Calculated properties

At the ωB97M-V/C-PCM//B3LYP-D4 level, the aqueous cleavage of the Si-Si bond of Si(OH)3-SiH3 (a cluster model of silicon) by HF with H3O⁺ (3 further explicit waters, etchant at 1 mol/L, its parts already together, associative path) (remark: this method missed its lab check) shows a Gibbs energy change ΔG for forming the prereaction complex from the separated reactants at 25 °C of 25.9 kJ/mol, a G(TS1) − G(separated reactants) for Si–F bond formation with H transfer at 25 °C of 65.1 kJ/mol, a Gibbs energy of the addition intermediate at 25 °C measured from the isolated reactants of 64.4 kJ/mol, a free energy of the second transition state (Si–Si bond breaking, 2 hydrogen transfers) with respect to the isolated reactants at 25 °C of 119.4 kJ/mol and a ΔG(separated reactants → product complex) at 25 °C of -110.4 kJ/mol.
According to one-shot HSE06 on r²SCAN+rVV10 orbitals and geometries, a free-standing (001) film of 6 cation layers cut from polar orthorhombic (Pca21) Hf0.5Zr0.5O2 (polar axis c, Hf and Zr in alternate planes, 1×2 cell, with 2 × (OH⁻ added on the positive face and H⁺ added on the negative face), doped with 2 La for Hf and 1 O vacancy per 53 Å² cell, dopants in the outermost cation layer at the polarization's positive face) (remark: not checked against measurements; includes a lasting rearrangement of the host) has a La solution energy with hexagonal La$_2$O$_3$ as reactant and monoclinic HfO$_2$ as product of -0.777 eV per La.
According to transition-state theory on optB88-vdW//r²SCAN+rVV10 (no better than guessing on published processes), the initial uptake of tetraisopropoxohafnium with no inhibitor on Cu(111) (clean) vs. a-TiO$_2$ (4.1 OH nm⁻²) (precursor at 10 Pa) (remark: r2SCAN+rVV10 missed its lab check on sticking probabilities; first steps on ideal surfaces, not a film's selectivity; one patch of a glass that a learned potential made; the limits are for a further step that takes 1 s or no time; this approach missed its lab check on selectivity; uptake on Cu(111) may be too high; uptake on TiO2 may be too high) has a lower bound on the orders of magnitude by which uptake is faster on Cu(111) than on TiO$_2$ at 250 °C of -1.0, a lower bound on the orders of magnitude by which uptake is faster on Cu(111) than on TiO$_2$ at 350 °C of -2.1, an upper limit of log10(R_Cu(111)/R_TiO$_2$) for uptake at 250 °C of 0.0 and an upper limit of log10(R_Cu(111)/R_TiO$_2$) for uptake at 350 °C of -0.1.
At the PBE0-D3(BJ)//ωB97X-D3(BJ) level, the gas-phase reaction Hf(CH3CH(CH3)O)4 + SiH3OH → Hf(CH3CH(CH3)O)3(OSiH3) + CH3CH(CH3)OH (second reactant: a molecular model of a lone silanol, in its smallest model; surface modeled: silica) (remark: not checked against measurements; the saddle lies below the separated products) shows an enthalpy of the singlet transition state relative to the separated reactants at 298 K of -43.2 kJ/mol.